## tetragonal MnSc2Ge2 in P4/mbm
GGA-PBEsol results
remark: not the ground state
density of states within about 0.2 eV of the Fermi energy: 0.818 states/eV per atom
spin polarisation near the Fermi level: -32.60 %
G_Hill: 75.08 GPa
Young's modulus (Voigt–Reuss–Hill average): 179.0 GPa
elastic constant C11: 175.9 GPa
elastic constant C12: 60.19 GPa

## cubic Ru6Hf2C in Fm-3m, (111)-oriented surface, slab thickness = 18.3 Å
HISS results
density of states within about 0.2 eV of the Fermi energy: 0.599 states/eV per atom

## rhombohedral RuLiO3 in R3c, (11-20)-oriented surface, slab thickness = 10.0 Å
r²SCAN results
density of states within about 0.2 eV of the Fermi energy: 0.476 states/eV per atom

## InSnSb in R3m
r²SCAN results
density of states within about 0.2 eV of the Fermi energy: 0.408 states/eV per atom

## tetragonal Cu5ScY4 in P4/mmm, (110)-oriented surface, slab thickness = 9.6 Å
r²SCAN results
density of states within about 0.2 eV of the Fermi energy: 0.871 states/eV per atom

## ScAgGa in Immm, (100) surface, 8.9 Å film
HSE results
density of states within about 0.2 eV of the Fermi energy: 0.566 states/eV per atom

## tetragonal ordered ScIn0.8Ga0.2 in P4/mmm, (101)-oriented surface, slab thickness = 9.4 Å
r²SCAN results
remark: doubtful
density of states within about 0.2 eV of the Fermi energy: 0.834 states/eV per atom

## 1T-chromium ditelluride, 2D form, 3-layer
GGA-PBEsol results
density of states within about 0.2 eV of the Fermi energy: 0.564 states/eV per atom
spin polarisation near the Fermi level: 56.14 %
largest single-site spin moment (m_max): 2.680 μ_B

## monoclinic PtRuTa2 in C2/m, (001)-oriented surface, slab thickness = 9.7 Å
AM05 results
density of states within about 0.2 eV of the Fermi energy: 0.754 states/eV per atom

## Ca2AlF8 in C2/m, (100) surface, 8.8 Å film
mBEEF results
density of states within about 0.2 eV of the Fermi energy: 0.983 states/eV per atom

## rutile MoO2 in P42/mnm, (110) surface, 13.1 Å film
r²SCAN results
density of states within about 0.2 eV of the Fermi energy: 0.282 states/eV per atom
spin polarisation near the Fermi level: 98.83 %
largest single-site spin moment (m_max): 1.441 μ_B

## PdZn5, (010) film, about 12 Å thick, with Mg for the outermost Zn
GGA-PBEsol results
remark: doubtful
density of states within about 0.2 eV of the Fermi energy: 0.305 states/eV per atom

## hexagonal Ga2Cu4ZrSc in P-6m2
r²SCAN results
density of states within about 0.2 eV of the Fermi energy: 0.385 states/eV per atom

## tetragonal Ga2Ca2Sr in I4/mmm, (100)-oriented surface, slab thickness = 14.5 Å
r²SCAN results
density of states within about 0.2 eV of the Fermi energy: 0.725 states/eV per atom

## SrZn2, (10-11) film, about 14 Å thick, with Ba for the outermost Sr
GGA-PBEsol results
density of states within about 0.2 eV of the Fermi energy: 0.953 states/eV per atom

## Nb3Ge2 in P4/mbm, (100) surface, 10.2 Å film
r²SCAN+D3(BJ) results
density of states within about 0.2 eV of the Fermi energy: 0.578 states/eV per atom

## rhombohedral NiIr4 in R-3m, (0001)-oriented surface, slab thickness = 10.7 Å
DFT-LDA results
density of states within about 0.2 eV of the Fermi energy: 1.675 states/eV per atom

## orthorhombic SnNiCuAg in Ama2, (010)-oriented surface, slab thickness = 13.4 Å
TASK results
density of states within about 0.2 eV of the Fermi energy: 0.433 states/eV per atom

## NbMoPd4 in Pmmm, (110) surface, 9.0 Å film
r²SCAN results
density of states within about 0.2 eV of the Fermi energy: 0.819 states/eV per atom

## rhombohedral In6Cu7 in R-3m, (10-11)-oriented surface, slab thickness = 4.4 Å
HSEsol results
density of states within about 0.2 eV of the Fermi energy: 0.409 states/eV per atom

## cubic PtRhScMg in F-43m, (110)-oriented surface, slab thickness = 4.5 Å
HSE results
density of states within about 0.2 eV of the Fermi energy: 0.302 states/eV per atom

## Ta4Rh5In in P4/mmm, (101) surface, 8.5 Å film
MS0 results
density of states within about 0.2 eV of the Fermi energy: 0.827 states/eV per atom

## quaternary Heusler SnCoRhMn, (110)-oriented surface, slab thickness = 6.4 Å
GGA-PBEsol results
density of states within about 0.2 eV of the Fermi energy: 0.902 states/eV per atom
spin polarisation near the Fermi level: -5.06 %
largest single-site spin moment (m_max): 3.766 μ_B

## GaSc3O, (110)-cut slab, approximately 13 Å thick, indexed in the ordered unit cell, with In on the outermost Sc sites
GGA-PBEsol results
density of states within about 0.2 eV of the Fermi energy: 0.576 states/eV per atom

## monoclinic BiMoTi4 in C2/m
v2-sregTM results
density of states within about 0.2 eV of the Fermi energy: 0.653 states/eV per atom

## cubic InPdPtZr in F-43m, (110)-oriented surface, slab thickness = 6.9 Å
r²SCAN results
density of states within about 0.2 eV of the Fermi energy: 0.524 states/eV per atom

## tetragonal RhLaMgGe2 in I-4m2, (100)-oriented surface, slab thickness = 12.5 Å
HSEsol results
density of states within about 0.2 eV of the Fermi energy: 0.394 states/eV per atom

## hexagonal NiMg2Si in P63/mmc
r²SCAN results
density of states within about 0.2 eV of the Fermi energy: 0.327 states/eV per atom

## NbRuNiAl in I-4m2
SCAN+rVV10 results
density of states within about 0.2 eV of the Fermi energy: 0.577 states/eV per atom
average electron speed at the Fermi level: 2.518 10⁵ m/s

## orthorhombic NiSc3C4 in Immm, (100)-oriented surface, slab thickness = 3.4 Å
r²SCAN+rVV10 results
density of states within about 0.2 eV of the Fermi energy: 0.501 states/eV per atom

## monoclinic Cu7Pt3 in C2/m, (010)-oriented surface, slab thickness = 7.5 Å
optPBE-vdW results
density of states within about 0.2 eV of the Fermi energy: 0.439 states/eV per atom

## MoRh3Zn2 in P4/mmm, (110) surface, 6.0 Å film
GGA-PBEsol results
density of states within about 0.2 eV of the Fermi energy: 0.931 states/eV per atom